Calculated properties

We ran optB86b-vdW on r2SCAN geometries on dissolved Li in W (Im-3m) (remark: the same calculation in r2SCAN missed its lab check on differences between solutes) and found that its equilibrium activation energy for diffusion by the vacancy mechanism, relative to its most stable site is 5.03 eV.

We ran RPBE//rev-vdW-DF2 on the elementary step SiCl$_3$OCH$_3$* + * → CH$_3$O* + SiCl$_3$* on Si-terminated TaSi$_2$(10$\bar{1}$2) (remark: DFT didn't follow the whole path; the reactant is unbound in this method, so this means little) and found that its energy barrier for the surface reaction from the adsorbed initial state is 0.83 eV.